Calculated properties

Task: estimate the PBEsol result for a nanosheet of TiZrHf$_{2}$S$_{8}$.
Answer: CBM depth below vacuum 5.6 eV

Task: estimate the PBEsol result for a film, in (001) orientation, of titanium carbide (TiC) (approximately 11 Å thick, with Nb on the outermost Ti sites).
Answer: mean nearest-neighbour (NN) spacing 2.081 Å, vertical distance between the top and bottom atoms 8.793 Å and nearest-neighbour separation between a substitutional atom and the host film 2.028 Å

Q: What does HSE06 give for zinc-blende boron nitride?
A: The computed energy band gap is 5.8 eV.
In experiments on it, the band gap is 6.4 eV (cubic).

Task: estimate the PBEsol result for B substituting for C (site 1 of 2) in Pb4C3Ge (P-4m2) (8.33% B) (remark: doubtful: the average over energy may be far from the value at the Fermi level itself, and can even change the other way).
Answer: density of states N(E) averaged over approximately E$_{F}$ ± 0.4 eV 0.168 states/eV per atom

Task: estimate the vdW-DF-cx result for a neutral oxygen vacancy defect (Vac_{O}) (5-fold site) in KMnO2 (Pnma, no. 62) (32-atom cell).
Answer: total spin magnetic moment of the cell 0.000 μB and maximum spin magnetic moment on a single atom 3.393 μB

Task: estimate the HSE06 result for the (11-20) hexagonal-diamond germanium surface (P6$_{3}$/mmc, #194) (hydrogen-terminated film, 8.0 Å thick).
Answer: computed energy band gap 2.0 eV

Q: What does PBEsol give for the (100) costibite cobalt antimony sulfide surface (Pmn2$_{1}$, #31) (d$_{slab}$ = 8.9 Å)?
A: The density of states N(E) averaged over approximately E$_{F}$ ± 0.2 eV is 0.694 states/eV per atom.

Q: What does PBE give for the (010) surface of AlH3 (Pnnm) (7.3 Å film) (remark: doubtful: it includes the strain energy of another functional's geometry)?
A: The γ$_{surf}$ is 0.3 J/m^2.

Q: What does PBEsol give for the (10-10) wurtzite boron phosphide surface (d$_{slab}$ = 8.3 Å)?
A: The VBM depth below vacuum is 5.1 eV.

Q: What does HSE06 give for the (100) Al$_{5}$P$_{4}$As surface (I-4, #82) (d$_{slab}$ = 17.6 Å)?
A: The computed energy band gap is 1.1 eV.

Task: estimate the PBE result for the (010) orthorhombic iron tetraboride surface (d$_{slab}$ = 7.9 Å) (remark: doubtful).
Answer: work function Φ 5.8 eV

Task: estimate the LDA (VWN) result for the (111) Ag$_{3}$V surface (Pm-3m, #221) (d$_{slab}$ = 9.5 Å).
Answer: density of states N(E) averaged over approximately E$_{F}$ ± 0.2 eV 1.015 states/eV per atom, spin polarization near the Fermi level 60.64 % and maximum spin magnetic moment on a single atom 2.771 μB